DFT results

Q: What does CCSD(T)//ωB97X-D3(BJ) give for the I⁻ + FeI(CO)⁺ ion-pair channel of gas-phase FeI2(CO) under electron impact (remark: not checked against measurements)?
A: The thermochemical threshold at 0 K is 7.35 eV.

Q: What does ωB97M-V//ωB97X-D3(BJ) give for the gas-phase dissociative electron attachment e⁻ + SiCl(OMe) → SiCl + OCH3⁻ (remark: not checked against measurements)?
A: The thermochemical threshold at 0 K is 3.36 eV.

Task: estimate the PBE0-D3(BJ)//ωB97X-D3(BJ) result for the gas-phase dissociative ionization e⁻ + SeMe(NHMe) → Se(NHMe) + CH3⁺ + 2 e⁻ (remark: not checked against measurements).
Answer: thermochemical threshold at 0 K 12.21 eV

Q: What does r²SCAN-D4//ωB97X-D3(BJ) give for dissociative ionization of gaseous Zr(O)H into ZrO + H⁺ + 2 e⁻ by electron impact (remark: not checked against measurements; a ground state's spin is unsure)?
A: The thermochemical threshold at 0 K is 16.42 eV.

Task: estimate the PBE0-D3(BJ)//ωB97X-D3(BJ) result for the gas-phase dissociative electron attachment e⁻ + MoCp2(OMe)2 → MoCp(OMe)2 + Cp⁻ (remark: not checked against measurements).
Answer: thermochemical threshold at 0 K 0.53 eV

Task: estimate the PBE0-D3(BJ)//ωB97X-D3(BJ) result for the gas-phase dissociative electron attachment e⁻ + AlCl3(NCMe) → AlCl3⁻ + MeCN (NCMe: acetonitrile) (remark: not checked against measurements).
Answer: thermochemical threshold at 0 K -0.19 eV

Task: estimate the r²SCAN-D4//ωB97X-D3(BJ) result for CH2F⁻ formation by electron attachment to gas-phase CH2FO with loss of a neutral oxygen atom (parent molecule: fluoromethoxy radical) (remark: not checked against measurements).
Answer: thermochemical threshold at 0 K 4.47 eV

Q: What does CCSD(T)//ωB97X-D3(BJ) give for the gas-phase dissociative ionization e⁻ + Rh(OMe) → Rh + OCH3⁺ (rearranged) + 2 e⁻ (remark: not checked against measurements; a ground state's spin is unsure; an atom's spin-orbit lowering may be too small)?
A: The thermochemical threshold at 0 K is 9.69 eV.

Task: estimate the ωB97M-V//ωB97X-D3(BJ) result for the gas-phase dissociative ionization e⁻ + Me2S2 → CH3SSCH2 + H⁺ + 2 e⁻ (parent molecule: dimethyl disulfide) (remark: not checked against measurements).
Answer: thermochemical threshold at 0 K 17.49 eV

Q: What does PBE0-D3(BJ)//ωB97X-D3(BJ) give for the gas-phase dissociative ionization e⁻ + SnS → Sn⁺ + S + 2 e⁻ (remark: not checked against measurements)?
A: The thermochemical threshold at 0 K is 11.96 eV.

Q: What does r²SCAN-D4//ωB97X-D3(BJ) give for the gas-phase dissociative ionization e⁻ + SnEtCl3 → SnCl3⁺ + C2H5 + 2 e⁻ (remark: not checked against measurements)?
A: The thermochemical threshold at 0 K is 11.23 eV.

Q: What does B2GP-PLYP-D3(BJ)//ωB97X-D3(BJ) give for the gas-phase dissociative ionization e⁻ + SbCl2(NMe2) → SbCl(NMe2) + Cl⁺ + 2 e⁻ (remark: not checked against measurements)?
A: The thermochemical threshold at 0 K is 16.36 eV.

Task: estimate the r²SCAN-D4//ωB97X-D3(BJ) result for the gas-phase dissociative electron attachment e⁻ + Hacac → CH3C(OH)CHCO⁻ (rearranged) + CH3 (parent molecule: acetylacetone (enol)) (remark: not checked against measurements).
Answer: thermochemical threshold at 0 K 0.80 eV

Q: What does B2GP-PLYP-D3(BJ)//ωB97X-D3(BJ) give for the NH3⁺ + TaF5 + 2e⁻ fragmentation channel of gas-phase TaF5(NH3) under electron impact (remark: not checked against measurements)?
A: The thermochemical threshold at 0 K is 11.41 eV.

Task: estimate the r²SCAN-D4//ωB97X-D3(BJ) result for the gas-phase dissociative electron attachment e⁻ + Ru(MeCp)H → RuH⁻ + MeCp (remark: not checked against measurements).
Answer: thermochemical threshold at 0 K 2.94 eV

Task: estimate the r²SCAN-D4//ωB97X-D3(BJ) result for the gas-phase dissociative ionization e⁻ + TaCl3(OtBu) → TaCl2(OtBu) + Cl⁺ + 2 e⁻ (remark: not checked against measurements).
Answer: thermochemical threshold at 0 K 17.46 eV

Task: estimate the PBE0-D3(BJ)//ωB97X-D3(BJ) result for the H⁻ + ZnH⁺ ion-pair channel of gas-phase ZnH2 under electron impact (remark: not checked against measurements).
Answer: thermochemical threshold at 0 K 10.55 eV

Q: What does PBE0-D3(BJ)//ωB97X-D3(BJ) give for the gas-phase dissociative ionization e⁻ + GaMe2(NCO) → GaMe(NCO) + CH3⁺ + 2 e⁻ (remark: not checked against measurements)?
A: The thermochemical threshold at 0 K is 13.11 eV.

Task: estimate the PBE0-D3(BJ)//ωB97X-D3(BJ) result for the gas-phase ion-pair formation e⁻ + WCp(CO)2(NO) → WCp(CO)(NO)⁻ + CO⁺ + e⁻ (remark: not checked against measurements).
Answer: thermochemical threshold at 0 K 15.19 eV

Q: What does ωB97M-V//ωB97X-D3(BJ) give for dissociative ionization of gaseous LuI2 into LuI + I⁺ + 2 e⁻ by electron impact (remark: not checked against measurements; includes a large, rough spin-orbit shift)?
A: The thermochemical threshold at 0 K is 13.23 eV.

Task: estimate the r²SCAN-D4//ωB97X-D3(BJ) result for the gas-phase dissociative ionization e⁻ + AsOCl → AsCl + O⁺ + 2 e⁻ (remark: not checked against measurements).
Answer: thermochemical threshold at 0 K 18.90 eV

Task: estimate the ωB97M-V//ωB97X-D3(BJ) result for the gas-phase dissociative ionization e⁻ + GeMe(OH)3 → GeMe(OH)2 + OH⁺ + 2 e⁻ (remark: not checked against measurements).
Answer: thermochemical threshold at 0 K 17.50 eV

Q: What does ωB97M-V//ωB97X-D3(BJ) give for the gas-phase ion-pair formation e⁻ + ZrOCl2 → ZrOCl⁺ + Cl⁻ + e⁻ (remark: not checked against measurements)?
A: The thermochemical threshold at 0 K is 8.67 eV.

Task: estimate the CCSD(T)//ωB97X-D3(BJ) result for the gas-phase dissociative electron attachment e⁻ + AlH2(OEt) → AlH2⁻ + OEt (remark: not checked against measurements; a structure keeps a stray imaginary mode).
Answer: thermochemical threshold at 0 K 3.90 eV

Q: What does B2GP-PLYP-D3(BJ)//ωB97X-D3(BJ) give for the gas-phase dissociative electron attachment e⁻ + RuMeF → RuF + CH3⁻ (remark: not checked against measurements)?
A: The thermochemical threshold at 0 K is 2.52 eV.

Task: estimate the CCSD(T)//ωB97X-D3(BJ) result for the gas-phase dissociative electron attachment e⁻ + InMe2(OH2) → InMe(OH2)⁻ (as loosely held pieces) + CH3 (remark: not checked against measurements).
Answer: thermochemical threshold at 0 K 0.87 eV

Q: What does B2GP-PLYP-D3(BJ)//ωB97X-D3(BJ) give for the gas-phase dissociative ionization e⁻ + NiOBr → NiBr⁺ + O + 2 e⁻ (remark: not checked against measurements; a ground state's spin is unsure)?
A: The thermochemical threshold at 0 K is 12.06 eV.

Q: What does r²SCAN-D4//ωB97X-D3(BJ) give for dissociative ionization of gaseous GeH2(PH3) into GeH(PH3) + H⁺ + 2 e⁻ by electron impact (remark: not checked against measurements)?
A: The thermochemical threshold at 0 K is 16.43 eV.

Task: estimate the ωB97M-V//ωB97X-D3(BJ) result for the gas-phase dissociative electron attachment e⁻ + LuH3 → LuH2 + H⁻ (remark: not checked against measurements).
Answer: thermochemical threshold at 0 K 2.37 eV

Task: estimate the B2GP-PLYP-D3(BJ)//ωB97X-D3(BJ) result for the gas-phase dissociative electron attachment e⁻ + IrCp(SMe2) → Ir(SMe2)⁻ + Cp (remark: not checked against measurements; a ground state's spin is unsure).
Answer: thermochemical threshold at 0 K 3.33 eV

Task: estimate the ωB97M-V//ωB97X-D3(BJ) result for the H⁻ + P(OH)⁺ ion-pair channel of gas-phase PH(OH) under electron impact (remark: not checked against measurements).
Answer: thermochemical threshold at 0 K 10.66 eV

Task: estimate the PBE0-D3(BJ)//ωB97X-D3(BJ) result for dissociative ionization of gaseous NbO2Br into NbOBr + O⁺ + 2 e⁻ by electron impact (remark: not checked against measurements).
Answer: thermochemical threshold at 0 K 20.33 eV